Ru5IrNi3 in P31m, #157
functional: AM05
ΔHf: 0.12 eV atom⁻¹

HfMoSn in I4/mmm, #139
functional: BLYP
ΔHf: -0.07 eV atom⁻¹

CaAgIn2 in Cmcm, #63
functional: hybrid DFT (HSE06)
ΔHf: -0.40 eV atom⁻¹

HfZrPtSe3STe2 in Cm, #8
functional: PET-OMat-S+D3(BJ) (machine-learned potential)
ΔHf: -0.87 eV atom⁻¹

CaPd2Ge2 in I4/mmm, #139
functional: DFT (LDA)
ΔHf: -0.76 eV atom⁻¹

TiCrRu5Ir in Amm2, #38
functional: PET-OMat-S (machine-learned potential)
ΔHf: -0.13 eV atom⁻¹

MgNb2Ir3 in P4/mmm
functional: AM05
ΔHf: -0.44 eV atom⁻¹

YLu2F3Br6 in C2/m, #12
functional: DFT (LDA)
remark: doubtful: it includes the strain energy of another functional's geometry
ΔHf: -2.85 eV atom⁻¹

Ca3Fe2PbO9 in P-3m1, #164
functional: r2SCAN+rVV10
ΔHf: -2.07 eV atom⁻¹

KO3At in R3c, #161
functional: r2SCAN+D4
remark: doubtful: it includes the strain energy of another functional's geometry
ΔHf: -1.17 eV atom⁻¹

ZrSiC2 in R3m, #160
functional: DFT (LDA)
ΔHf: 0.03 eV atom⁻¹

HfZrN2 in P63/mmc
functional: hybrid DFT (HSE06)
remark: doubtful: it includes the strain energy of another functional's geometry
ΔHf: -1.87 eV atom⁻¹

Ti2Ru4AgAl3 in P4mm, #99
functional: DFT-PBEsol
ΔHf: -0.61 eV atom⁻¹

ZrTiNb2N2 in Pm
functional: DFT-PBEsol
ΔHf: -1.23 eV atom⁻¹

Tl2PdHgBr6 in C2/m
functional: DFT (r2SCAN)
ΔHf: -0.81 eV atom⁻¹

Sc2ZrTiAg8 in I4/mmm
functional: DFT (r2SCAN)
ΔHf: -0.16 eV atom⁻¹

LaPdGa in P-6m2, #187
functional: DFT (r2SCAN)
ΔHf: -0.87 eV atom⁻¹

Ge4Sn in R3m, #160
functional: MACE-MPA-0 (machine-learned potential)
ΔHf: 0.04 eV atom⁻¹

Zn2SnSiSb2P2 in P1, #1
functional: DFT (LDA)
ΔHf: -0.09 eV atom⁻¹

Nb3Se2Te4 in P3m1, #156
functional: hybrid DFT (HSE06)
remark: doubtful: it includes the strain energy of another functional's geometry
ΔHf: -0.66 eV atom⁻¹

Al5N3P2 in R-3m, #166
functional: hybrid DFT (HSE06)
ΔHf: -0.61 eV atom⁻¹

NiHgF6 in R-3, #148
functional: DFT-PBEsol
ΔHf: -1.45 eV atom⁻¹

MgCd4SeTe4 in Imm2, #44
functional: DFT (r2SCAN)
ΔHf: -0.70 eV atom⁻¹

TaAlPt3 in Cmcm, #63
functional: OFR2
ΔHf: -0.78 eV atom⁻¹